Calculated properties

When monoclinic Ba₂CuAg₃O₄ (space group #12) (+1.2% biaxial strain in the (001) plane) is calculated with r2SCAN, the unit-cell parameter a is 12.05 Å, the b is 5.999 Å, the c-axis length is 5.718 Å, the volumetric mass density is 6.608 g/cm^3, the average nearest-neighbor distance is 2.104 Å and the shortest Ba nearest-neighbour distance is 2.569 Å.

When Mg3ZnSe2Te2 (space group Pmm2) is calculated with WC, the theoretical smallest direct gap is 1.454 eV.

We ran r2SCAN on tetragonal NpAsS (space group #129) and found that its net magnetization is 1.3 Bohr magnetons per atom.

When triclinic C₇H₅I₂NO₂ (space group #2) is calculated with r2SCAN+D3(BJ), the volume per atom is 13 Å^3/atom.

When rhombohedral Ta₄Si₃P (space group #166) is calculated with PBEsol, the volume per atom is 16 Å^3/atom.

When BaPbTeO6 (space group P312) is calculated with r2SCAN (remark: doubtful), the reciprocal of the direction-averaged inverse hole effective mass is 5.503 m_0.

We ran HSE06 on monoclinic Y₂FeCoGe₄ (space group #5) (Amm2 order) and found that its theoretical bandgap energy is 0.0 eV.

When orthorhombic SrLaAg₂Si₂ (space group #51) is calculated with PBEsol, the volume per atom is 23 Å^3/atom.

When rhombohedral Ca₂RhPt₃ (space group #166) is calculated with PBEsol+DMFT, the long-time d-shell moment in the paramagnet (maximum over sites) is 0.067 μ_B, the instantaneous d-shell moment (maximum over sites) is 1.123 μ_B and the quasi-particle mass in units of the bare band mass is 1.057.

When rhombohedral AgTlS₂ (space group #166) is calculated with PBEsol, the near-Fermi-level density of states (DOS, window half-width ≈ 0.2 eV) is 0.541 states/eV per atom and the Fermi-surface average of v_F is 4.695 10⁵ m/s.

We ran TASK on orthorhombic Si₂N₂O (space group #36) (+3.6% shear strain between [100] and [010]) and found that its electron effective mass m* is 0.47 m_0.

We ran SevenNet-0+D3(BJ) (machine-learned potential) on tetragonal HfGeN₂O (space group #107) and found that its bulk modulus B is 142 GPa.

When rhombohedral TiScBr₆ (space group #148) is calculated with PBEsol, the lowest zone-center optical phonon frequency (negative if imaginary) is 61.60 cm^-1.

When tetragonal Rh₅Fe (space group #123) (at 10 GPa) is calculated with PBEsol+DMFT (remark: not the ground state), the long-time d-shell moment in the paramagnet (maximum over sites) is 1.721 μ_B, the instantaneous d-shell moment (maximum over sites) is 2.396 μ_B and the quasi-particle mass in units of the bare band mass is 2.058.

We ran PBEsol on tetragonal Zn₃SeTe₂ (space group #119) and found that its volumetric mass density is 5.636 g/cm^3, its average nearest-neighbor distance is 2.548 Å, its unit-cell parameter a is 4.202 Å, its c-axis length is 17.70 Å and its mean distance d_avg of the 4 nearest atoms from the Zn site is 2.568 Å.

When Ba2AgCd4Al3 (space group P-4m2) is calculated with HSE06, the volume per atom is 26 Å^3/atom.